GGA-PBEsol gives a (110) slab of Ba₂HoNbO₆ (barium holmium niobate) (No. 225) (slab thickness = 5.9 Å) a mean distance to the nearest neighbour of 2.097 Å, a distance between the film's outermost nuclei of 5.089 Å and a shortest distance between two atoms of 1.827 Å.
HSE06 gives a (110) slab of Rb₂TeO₂F₄ (No. 12) (slab thickness = 10.4 Å) a mean distance to the nearest neighbour of 2.106 Å, a distance between the film's outermost nuclei of 8.488 Å and a shortest distance between two atoms of 1.795 Å.
GGA-PBEsol predicts that a (100) thin film of Nb₈V₂Mo (~8 Å thick, indexed on the ordered crystal's axes, outermost V replaced by W) has a mean distance to the nearest neighbour of 2.638 Å, a height between the outermost atoms of 6.219 Å and a distance from a replaced site to the nearest atom of the rest of the film of 2.513 Å.
r²SCAN predicts that the (100) surface of Sc5In2Al (I4/mmm) (11.1 Å film) has a mean distance to the nearest neighbour of 3.042 Å, a distance between the film's outermost nuclei of 9.003 Å and a shortest distance between two atoms of 2.944 Å.
r²SCAN gives a nanosheet of Pb₄S₂TeSe a mean distance to the nearest neighbour of 2.766 Å, a height between the outermost atoms of 3.103 Å, a lattice constant a of 8.970 Å, a lattice constant b of 17.45 Å, a mean distance from Se to its 5 nearest neighbours of 3.013 Å and a mean distance from Te to its 5 nearest neighbours of 3.163 Å.
r²SCAN gives a (110) slab of VCu₃O₆ (No. 36) (slab thickness = 13.2 Å) a mean distance to the nearest neighbour of 1.786 Å, a distance between the film's outermost nuclei of 12.17 Å and a shortest distance between two atoms of 1.662 Å.
HSE06 predicts that the (110) surface of BaCoTaO5 (C2/c) (10.6 Å film) has a mean distance to the nearest neighbour of 1.935 Å, a distance between the film's outermost nuclei of 9.095 Å and a shortest distance between two atoms of 1.737 Å.
GGA-PBEsol predicts that a (110) thin film of AuSn (~15 Å thick, outermost Au replaced by Ag) has a mean distance to the nearest neighbour of 2.937 Å, a height between the outermost atoms of 12.50 Å and a distance from a replaced site to the nearest atom of the rest of the film of 2.989 Å.
r²SCAN predicts that a (010) slab of AgCu₆ (No. 71) (slab thickness = 8.7 Å) has a mean distance to the nearest neighbour of 2.504 Å, a distance between the film's outermost nuclei of 7.202 Å and a shortest distance between two atoms of 2.460 Å.
HSE06 predicts that a (001) slab of K₂Ag₂GeS₄ (No. 70) (slab thickness = 5.2 Å) has a mean distance to the nearest neighbour of 2.499 Å, a distance between the film's outermost nuclei of 2.923 Å and a shortest distance between two atoms of 2.233 Å.
HSE06 gives a (100) slab of Mg₂Cd₃STe₄ (No. 44) (slab thickness = 6.7 Å) a mean distance to the nearest neighbour of 2.643 Å, a distance between the film's outermost nuclei of 5.070 Å and a shortest distance between two atoms of 2.371 Å.
HSE06 predicts that a (001) slab of SrTlO₂Br (No. 11) (slab thickness = 16.4 Å) has a mean distance to the nearest neighbour of 2.284 Å, a distance between the film's outermost nuclei of 13.96 Å and a shortest distance between two atoms of 2.014 Å.
r²SCAN predicts that a (100) slab of TlAuI₆ (No. 12) (slab thickness = 14.7 Å) has a mean distance to the nearest neighbour of 2.797 Å, a distance between the film's outermost nuclei of 12.86 Å and a shortest distance between two atoms of 2.579 Å.
r²SCAN gives a (101̄0) slab of Sc₂Zr₃N₄ (No. 164) (slab thickness = 5.6 Å) a mean distance to the nearest neighbour of 2.090 Å, a distance between the film's outermost nuclei of 4.255 Å and a shortest distance between two atoms of 2.020 Å.
r²SCAN predicts that a (001) slab of V₇Mo₂ (No. 12) (slab thickness = 8.5 Å) has a mean distance to the nearest neighbour of 2.515 Å, a distance between the film's outermost nuclei of 7.248 Å and a shortest distance between two atoms of 2.467 Å.
GGA-PBEsol predicts that a (112̄0) thin film of SrAu₂AgAl₂ (~9 Å thick, outermost Ag replaced by Mg) has a mean distance to the nearest neighbour of 2.701 Å, a height between the outermost atoms of 6.888 Å and a distance from a replaced site to the nearest atom of the rest of the film of 2.807 Å.